Computed values

Cs4Na4PoTe3 (space group I4mm, #107) by r²SCAN+SOC (remark: doubtful: it includes the strain energy of another functional's geometry) => E_mix (ref. CsNaPo and CsNaTe, both P4/nmm) 1.606 meV per atom
Cs4Na4Po3Te (space group I4mm, #107) by B1WC (remark: doubtful: it includes the strain energy of another functional's geometry) => E_mix (ref. CsNaPo and CsNaTe, both P4/nmm) 0.957 meV per atom
Cs2Na2PoTe (space group Imma, #74) by optB86b-vdW (remark: doubtful: it includes the strain energy of another functional's geometry) => E_mix (ref. CsNaPo and CsNaTe, both P4/nmm) 1.518 meV per atom